Crystal & System & Functional & Remark & Result \\
\hline
O dangling bond (backed by two Hf) with Cl in place of the O near the interface of amorphous HfO2 on monolayer MoS2 & 1.2 Å from interface 2 on the amorphous HfO$_{2}$ side & HISS & one site in one model; not checked against measurements & passivation reaction energy (negative if exothermic) exchanging atoms with Cl2 molecules and O2 molecules (Fermi level at mid-gap of monolayer MoS2) -0.14 eV \\
an O dangling bond (backed by three Hf) with Cl in place of the O near the interface of amorphous HfO2 on monolayer WS2 & 1.5 Å into the amorphous HfO2 from interface 2 & HSE06+D3(BJ) & one site in one model; not checked against measurements & passivation reaction energy (negative if exothermic) exchanging atoms with Cl2 molecules and O2 molecules (Fermi level at mid-gap of monolayer WS2) -0.11 eV \\